Computed values

DFT (PBEsol) predicts that NbV2Al3 in No. 12 (remark: without LO-TO splitting) has a highest zone-center phonon frequency of 375 cm⁻¹. r2SCAN meta-GGA predicts that NaLiSc2Te4 in I-4 (on the lattice of NaLiGa2Te4) (remark: without LO-TO splitting) has a highest zone-center phonon frequency of 332 cm⁻¹. HSE06 hybrid DFT gives K2MnCl4Br2 in No. 139 (-1.2% biaxial strain in the (001) plane) (remark: without LO-TO splitting) a highest zone-center phonon frequency of 361 cm⁻¹. MACE-MPA-0 (machine-learned potential) gives CuAlSnS4 in No. 82 (on the lattice of CuAlSnSe4) (remark: without LO-TO splitting) a highest zone-center phonon frequency of 345 cm⁻¹. DFT (PBEsol) predicts that Ag4ZnCuAl2 in No. 65 (remark: without LO-TO splitting) has a highest zone-center phonon frequency of 255 cm⁻¹. HSE06 hybrid DFT gives Ba4ZnCd in Cmmm (-1.5% biaxial strain in the (001) plane) (remark: without LO-TO splitting) a highest zone-center phonon frequency of 96 cm⁻¹. HSE06+D3(BJ) gives Cu2VS4 in P-42m (remark: without LO-TO splitting) a highest zone-center phonon frequency of 486 cm⁻¹. r2SCAN+rVV10 gives MoBr6 in No. 148 (at 8 GPa) (remark: without LO-TO splitting) a highest zone-center phonon frequency of 261 cm⁻¹. r2SCAN meta-GGA gives Pb2CGe in No. 160 (remark: without LO-TO splitting) a highest zone-center phonon frequency of 477 cm⁻¹. r2SCAN meta-GGA predicts that KAlSnO4 in I-4 (remark: without LO-TO splitting) has a highest zone-center phonon frequency of 845 cm⁻¹. PET-OMAD-S+D3(BJ) (machine-learned potential) gives ScAl5N6 in No. 157 (remark: without LO-TO splitting) a highest zone-center phonon frequency of 762 cm⁻¹. DFT (PBEsol) gives BeCd4S5 in No. 82 (at 0.5 GPa) (remark: without LO-TO splitting) a highest zone-center phonon frequency of 506 cm⁻¹. PET-OMAD-S (machine-learned potential) predicts that SnSi3 in No. 63 (remark: without LO-TO splitting) has a highest zone-center phonon frequency of 461 cm⁻¹. r2SCAN meta-GGA predicts that ScAg2GaS4 in No. 82 (remark: without LO-TO splitting) has a highest zone-center phonon frequency of 361 cm⁻¹. MACE-MPA-0+D3(BJ) (machine-learned potential) predicts that SrMgO2 in No. 129 (remark: without LO-TO splitting) has a highest zone-center phonon frequency of 612 cm⁻¹. PET-OMAD-S+D3(BJ) (machine-learned potential) gives Cu2Al2SSe3 in C2 (remark: without LO-TO splitting) a highest zone-center phonon frequency of 424 cm⁻¹.